Calculated properties

Calculations on a thin (010)-oriented layer of Mg₂PtAg₃O₆ (~14 Å thick ({11-20} of the parent hexagonal lattice), outermost Mg replaced by Ca) with r2SCAN yield a WF of 3.74 eV.
Calculations on a two-dimensional structure of triniobium octabromide (Nb₃Br₈) (P3̄m1, no. 164) (1L) with LDA yield a WF of 4.67 eV.
With HSE06, we obtain for the (110) facet of CoPt₈ (I4/mmm, no. 139) (5.8 Å thin film) a WF of 5.52 eV.
Calculations on the (010) facet of Ti₂VSi₃ (Amm2, no. 38) (3.7 Å thin film) with TASK yield a WF of 4.19 eV.
With HSE12s, we obtain for the (100) surface of Ba2CuN2 (I4/mmm) (6.0 Å film) a WF of 2.70 eV.
With HSE06, we obtain for the (110) facet of Fe₂NiGa inverse Heusler alloy (8.0 Å thin film) a WF of 4.69 eV.
With r2SCAN, we obtain for a thin (112̄0)-oriented layer of SrAu₂AgAl₂ (≈9 Å thick, Ag → Li substitution at the outermost Ag sites) a WF of 3.86 eV.
Calculations on S substituting for Se (next to 1 Mo and 2 Ti) in a sheet of Ti2ZrMoSe8 (1 in 16) with r2SCAN yield a WF of 5.60 eV.
Calculations on the (0001) surface of Cu6Al (R-3m) (14.3 Å film) with BEEF-vdW (remark: doubtful) yield a WF of 4.97 eV.
Calculations on the (110) surface of RuPtNi2Al2 (P4mm) (5.9 Å film) with LDA yield a WF of 4.98 eV.
With SCAN+rVV10, we obtain for the (001) facet of WCr₂ (I4/mmm, no. 139) (8.8 Å thin film) a WF of 4.21 eV.
Calculations on the (010) facet of CaLa₂Zn (Immm, no. 71) (10.8 Å thin film) with LDA yield a WF of 3.04 eV.